Simulation summary

formula	symmetry	case	theory	remark	result
diamond cubic Si	Fd-3m	Zn on Si's site next to a vacancy of Si	HSE06	shallow levels aren't counted	maximum stable charge 0 e; q_min (most negative stable charge) -2 e
Y2OS2	P21/c	Mg on Y's site, site 4e at 0.08 0.14 0.32	r²SCAN with HSE06 band edges	further charges may be stable	(0/1-) charge transition level above the VBM 0.45 eV; (0/1-) charge transition level below the CBM 3.14 eV
hexagonal GaN	-	Sc_Ga-V_Ga complex	HSE06	Sc_Ga–v_Ga can rearrange into a lower defect	pair binding energy (energy released on pairing) for EF at the VBM -0.08 eV; pair binding energy (energy released on pairing) for EF at midgap 0.17 eV; pair binding energy (energy released on pairing) for EF at the CBM 0.24 eV; pair binding energy (energy released on pairing) for neutral defects 0.08 eV
orthorhombic sodium gallium chloride (NaGaCl4)	P2_12_12_1	Na_i migration, ion charge: 1, path: the easiest	HSE06 on a learned potential's paths	-	diffusion energy barrier 0.15 eV